First-principles data

[r2SCAN+rVV10] RbNa2In3Br6 (space group C2/m): shortest Na–Br distance = 2.84 angstrom, shortest In–Br distance = 2.96 angstrom, shortest Rb–Br distance = 3.29 angstrom
[r2SCAN] tetragonal Mn2FePt (space group I-4m2): Mn 3d PDOS at EF (states/eV/Mn atom) = 0.38, Fe 3d PDOS at EF (states/eV/Fe atom) = 0.63, Pt 5d PDOS at EF (states/eV/Pt atom) = 0.20